Computed values

Nb2WCo9 in P4/mmm, Ta substituting for Nb, 1 in 8; HSE; DOS near EF (about ±0.4 eV) 0.489 states/eV per atom
Ca2PdNi3As4 in P-4m2, In substituting for Pd, 1 in 4; AM05; DOS near EF (about ±0.4 eV) 0.465 states/eV per atom
Zr2MnZn in P4/mmm, neutral Mn vacancy, 32-atom cell; r2SCAN+rVV10; DOS near EF (about ±0.4 eV) 0.753 states/eV per atom
Na2AgPbCl6 in R3, S substituting for Cl (site 2 of 2), 1 in 24; r²SCAN; DOS near EF (about ±0.4 eV) 0.275 states/eV per atom
orthorhombic Co3Ni5 in Pmm2, orthorhombic; DFT-LDA; DOS near EF (about ±0.4 eV) 1.289 states/eV per atom; spin polarization around the Fermi energy -62.10 %; maximum local spin moment 1.643 μB
V3C in Cmcm, Cr substituting for V (15-fold site), 1 in 18; r²SCAN; DOS near EF (about ±0.4 eV) 0.514 states/eV per atom
TiTa6W in Pm-3; GGA-PBEsol; DOS near EF (about ±0.4 eV) 1.032 states/eV per atom
rhombohedral tantalum disulfide (TaS2) in R-3m, rhombohedral, Ru-on-Ta substitution, site fraction 1/8; HSE; DOS near EF (about ±0.4 eV) 0.310 states/eV per atom
C11b Cr2Al in I4/mmm; GGA-PBEsol; DOS near EF (about ±0.4 eV) 0.776 states/eV per atom
rhombohedral Ti8C5 in R-3m, rhombohedral, Mn-on-Ti substitution (3-fold site), site fraction 1/16; MS-B86bl; DOS near EF (about ±0.4 eV) 0.466 states/eV per atom; spin polarization around the Fermi energy 3.38 %; net magnetic moment of the simulation cell (spin only) 2.183 μB; maximum local spin moment 2.946 μB
TaSn2S3Se3 in P3m1; r2SCAN+D3(BJ); DOS near EF (about ±0.4 eV) 0.232 states/eV per atom
NbW6CN6 in P3m1; BEEF-vdW; DOS near EF (about ±0.4 eV) 0.440 states/eV per atom